Compound & Space group & Theory & Formation energy [eV/atom] \\
\hline
Ca4Fe9O17 & P1 & r2SCAN+U+rVV10 & -2.14 \\